Formula & Symmetry & System & Theory & Calculated band gap [eV] \\
\hline
Ba$_4$MgAgSn$_4$ & Cm & shear strain of +2.25% between the [100] and [010] directions & DFT-PBEsol & 0.00 \\
ZrTa$_3$Pt$_2$Ge$_4$ & Cm & - & HSE12+SOC & 0.00 \\
La$_2$LuNiAl$_3$Ge$_2$ & Amm2 & - & DFT-PBEsol & 0.00 \\
HfZrS$_2$Te$_2$ & - & two-dimensional (2D) nanosheet, uniaxial strain of +1% in the sheet plane, transverse to the shortest primitive vector & DFT (LDA) & 0.00 \\